Computed values

| formula | symmetry | case | method | net magnetic moment μ [μB per atom] |
|---|---|---|---|---|
| HfTi2VN4 | P2/m | in the HfTi2NbN4 lattice | GGA-PBE | 0.12 |
| SrFe2HfO6 | R32 | - | LDA | 0.59 |
| MnPtPdNi | Pmmm | +3.6% shear strain between [001] and [100] | GGA-PBEsol | 1.13 |
| Lu4MnGa12 | Im-3m | - | GGA-PBE | 0.12 |